RhCl(PF3)2(ads) → RhCl(PF3)(ads) + PF3(ads) on H-covered Rh(111), initial H coverage 5.1 atoms nm⁻², A = 1.57 nm² / rev-vdW-DF2 / length of the breaking Rh-P bond in the transition state 3.16 Å / magnitude of the TS imaginary frequency with the slab atoms held fixed 89 cm⁻¹ / q$_{ads}$(TS), net Bader charge -0.21 e / ΔE$_{ZPE}$‡ for the forward reaction -0.01 eV